First-principles data

CuAu-ordered In0.5Ga0.5P was studied in RPBE, where its mixing energy relative to InP and GaP in the F-43m structure equals 21.22 meV per atom.